First-principles data

[PET-OMat-S (machine-learned potential)] monoclinic Sn2In (C2/m): formation energy = 0.01 eV/atom
[WC] cubic Cs2Se (Fm-3m), at the lattice parameters of Cs2S: theoretical band gap = 2.07 eV
[MS-B86bl] SnNb4Ge5 (R3m) (remark: doubtful: it includes the strain energy of another functional's geometry): formation energy = 0.06 eV/atom
[LDA] B2 PdCu (Pm-3m): density of states within about 0.4 eV of the Fermi level = 1.144 states/eV per atom
[PBEsol] monoclinic AcLaLi4K2As4 (C2/m), biaxial ε_∥ = +1%, (001) plane (remark: without LO-TO splitting): highest zone-center phonon frequency = 386 cm-1
[r2SCAN] tetragonal ZnIrBa2N (P4/mmm), +2% [110] uniaxial strain: density of states within about 0.2 eV of the Fermi level = 0.449 states/eV per atom, energy relative to the unstrained cell = 1.148 meV/atom, uniaxial stress, positive in tension = 0.717 GPa
[PBEsol] rhombohedral SbGa2Al2N5 (R3m): formation energy = -0.58 eV/atom
[r2SCAN] monoclinic ScHgOSe (C2/m): volume = 19.3 Å³/atom